HSE06@PBE run on KLa2TaO6 (space group P21/c) finished: calculated band gap = 5.95 eV